DFT results

HSE06+rVV10 on r2SCAN+rVV10 geometries gives one Na atom on a free-standing 1H-MoS2 sheet with a MoS3 vacancy complex cut from the top side, three S neighbours of the missing Mo being absent (remark: not checked against measurements) a barrier to pass through the sheet from where it lands (from above) of 1.57 eV and a barrier to pass through the sheet from where it lands (from below) of 1.58 eV. r²SCAN predicts that the CsCl-type NiAl Σ19 (532)[-111] symmetric tilt grain boundary (remark: may depend on the cell's size) has a radius of the largest interstitial hole, to the nearest nucleus of 1.94 Å. ωB97M-V//ωB97X-D3(BJ) predicts that the gas-phase dissociation NEt3⁺ → CH3CH2N(CH2CH2)CH2CH3⁺ (rearranged) + H (parent molecule: triethylamine) (remark: not checked against measurements) has a dissociation energy at 0 K of 1.32 eV. RPBE on rescaled r2SCAN geometries gives a free-standing (001) slab, 1.11 nm thick, of orthorhombic nickel monosilicide (NiSi) (space group #62) (16 atomic layers, both faces Si-terminated and cut 0.59 Å above the next Ni layer, 300 K, current along [100]) (remark: not checked against measurements) a ballistic conductance per width (Fermi level shifted by -0.2 eV) of 7.01 G₀/nm, a ballistic conductance per width (Fermi level shifted by -0.1 eV) of 6.27 G₀/nm, a ballistic conductance per width (Fermi level shifted by +0.1 eV) of 6.40 G₀/nm and a ballistic conductance per width (Fermi level shifted by +0.2 eV) of 7.84 G₀/nm. dielectric-dependent range-separated hybrid r2SCAN gives Ag_Pd point defect in a free-standing Cairo-pentagonal PdSe2 monolayer (remark: such values missed their lab check) a transition level above valence band (+1/0) of 0.69 eV, a transition level below conduction band (+1/0) of 2.11 eV, a transition level relative to the vacuum level (+1/0) of -5.61 eV, a transition level above valence band (0/-1) of 2.07 eV, a transition level below conduction band (0/-1) of 0.73 eV and a transition level relative to the vacuum level (0/-1) of -4.23 eV. scalar-relativistic r2SCAN predicts that an isolated pair of neutral Li and Sb atoms (lowest electronic state found) has a highest occupied orbital energy (0.8 Å apart) of -6.20 eV, a highest occupied orbital energy (0.9 Å apart) of -6.03 eV, a highest occupied orbital energy (1 Å apart) of -5.88 eV, a highest occupied orbital energy (1.1 Å apart) of -5.71 eV, a highest occupied orbital energy (1.2 Å apart) of -5.55 eV and a highest occupied orbital energy (1.3 Å apart) of -5.38 eV. r2SCAN+rVV10 gives wurtzite-structure GaN containing 33.3 at.% magnesium and 16.7 at.% tantalum relative to total cations (stress-free, one quasi-random Ga24Mg16Ta8N48 cell) a mean Born effective charge of Ga (perpendicular to c) of 2.75 e, a mean Born effective charge of Ga (along c) of 2.82 e, a mean Born effective charge of Ta (perpendicular to c) of 3.81 e, a mean Born effective charge of Ta (along c) of 4.21 e, a mean Born effective charge of Mg (perpendicular to c) of 1.85 e and a mean Born effective charge of Mg (along c) of 2.09 e. LAK on r2SCAN geometries predicts that an O atom (neighbours Ga at 1.89 Å (which has 4 O), Ga at 1.95 Å (4 O), Ga at 1.99 Å (5 O); H at 1.54 Å; 1.54 Å from the defect) with the most spin in its sphere at interstitial H (charge 0; as H on metal; nearest metals Ga at 1.8 Å, Ga at 1.9 Å, Ga at 2.4 Å, Ga at 2.9 Å and Ga at 3.0 Å) in Ga2O3 (amorphous) (remark: a learned potential made the glass; the structure isn't a minimum in HSE06; this form is never the stable one in HSE06) has an isotropic ¹⁷O hyperfine coupling of -175 MHz, a principal ¹⁷O hyperfine value (smallest in size) of -132 MHz, a principal ¹⁷O hyperfine value (middle in size) of -132 MHz and a principal ¹⁷O hyperfine value (largest in size) of -260 MHz. RPBE ΔSCF on r2SCAN+rVV10 geometries predicts that a surface N atom (bonded to 5 Ti, and to Si of the adsorbate; 0.3 Å above the adsorbate-free surface's top heavy atom) beside intact adsorbed SiCl4 on bare TiN(100) (coverage 0.86 per nm²) (remark: its lab check passed, but had no case like this; at best metastable, as a reacted form is lower) has a core-level N 1s binding energy (from the Fermi level, calibrated to one measured line) of 397.58 eV and a core-level N 1s binding-energy shift (relative to the substrate's own line) of 0.36 eV. HSE06 on r2SCAN geometries gives an O atom (bonded to 1 In, 1 Ga and 1 Zn; 3.11 Å from the defect) at interstitial H (charge -1; as H on metal; nearest metals Zn at 1.6 Å, Zn at 1.7 Å, Ga at 2.7 Å, In at 2.9 Å and In at 3.3 Å) in amorphous InGaZnO4 (cooled at 3 K/ps) (remark: such values missed their lab check; a learned potential made the glass; usually not the lowest form at this charge) a quadrupole coupling C_Q of ¹⁷O of 4.68 MHz. PBE0-D3(BJ)/SMD//B3LYP-D4 predicts that the aqueous cleavage of the Ge-Cl bond of Ge(OH)3-Cl by HF2⁻ (3 further explicit waters, etchant at 1 mol/L, associative path) (remark: this method missed its lab check) has a Gibbs energy barrier at 25 °C (largest rise from the reactants or any minimum reached first) of 22.3 kJ/mol and a log10 of the Eyring rate per bond in s⁻¹ (25 °C, 1 mol/L of etchant) of 8.9. r2SCAN+rVV10 predicts that the etch step (*Si)2(*SiH)SiH + H2O(g) → (*Si)(*SiH)SiH(OH) + *SiH (H2O breaking the Si-Si back bond) on Si(100)-(2×1), with one H on each dimer atom (1.18 nm² cell) has a zero-point correction to the activation barrier (from the adsorbed state) of -0.06 eV, a zero-point correction to the transition-state energy (relative to the separated reactants) of -0.01 eV, a zero-point correction to the adsorption energy before reaction of 0.05 eV and a zero-point correction to the reaction energy (from the separated reactants to the product) of 0.01 eV.